compound	symmetry	method	remark	net magnetic moment μ [μB/atom]	expt.
(NO2)8Pd(AsF6)7F6	P-1	r2SCAN+rVV10	the magnetic order is undecided	0.01	-
PtS7Ta2	C2/m	r2SCAN+D4	-	0.00	-
NbSi10W4	I4/mmm	DFT-PBEsol	-	0.00	-
PbZn11	I41/amd	DFT-r2SCAN	-	0.00	-
Ca2O8P2Zn	C2/m	DFT-r2SCAN	-	0.00	-
ordered Ba0.5Ca0.5Te2	P4/nbm	r2SCAN+rVV10	-	0.00	-
CaHf3N4	P63/mmc	DFT-PBEsol	-	0.00	-
Al9Ni2Sr3	Immm	r2SCAN+rVV10	-	0.00	-
Sr3Mg2In9	Immm	DFT-r2SCAN	-	0.00	-
Tb5TlZn4	R-3m	DFT-r2SCAN	4f moments left out	0.07	-
RhSiY2	Amm2	DFT-r2SCAN	-	0.00	-
Ga2SSi	I-42d	DFT-HSE06	-	0.00	-
zirconium disulfide	Fd-3m	DFT-r2SCAN	-	0.00	-
PbGe2As3	C2/m	optB86b-vdW	-	0.00	-
La2SnZn5	Amm2	r2SCAN+rVV10	-	0.00	-
N8SiTi7	Fm-3m	DFT-PBEsol	-	0.00	-
Al12InN24Sc11	Pm	DFT-HSE06	-	0.00	-
Sc4C3	I-43d	DFT-PBEsol	-	0.00	-
NpPt2Zn4	P42/mnm	DFT-r2SCAN	the magnetic order is undecided	0.58	-
S2Sc2Te	Fddd	DFT-r2SCAN	-	0.00	-
columbite magnesium niobate	-	r2SCAN+rVV10	-	0.00	-
Sr16HgCo7Te8O48	P-1	r2SCAN+U	the magnetic order is undecided	0.04	-
HoO6RhSr3	R-3c	DFT-r2SCAN	4f moments left out	0.00	-
Ba7Zn8W(CO3)8F16	P1	DFT-r2SCAN	the magnetic order is undecided	0.06	-
τ-B6Co20Ti3	-	DFT-r2SCAN	-	0.81	B6Co20Ti3 (phase not stated): saturation moment per atom = 0.469 μB (4.2 K, at 1.8 T)
Cu6Si2Y	P4/mmm	DFT-r2SCAN	-	0.00	-
malayaite (CaO5SiSn)	-	DFT-HSE06	-	0.00	-
LiPd6Ge	Fm-3m	DFT-r2SCAN	-	0.00	-
ordered In2Se0.5S2.5	Pmmn	r2SCAN+rVV10	-	0.00	-
InK2NaP2	Ibam	DFT-r2SCAN	-	0.00	-
C2SiTi4	Cmcm	r2SCAN+rVV10	-	0.00	-
Cu3GaNb2	P63/mmc	DFT-r2SCAN	the magnetic order is undecided	0.22	-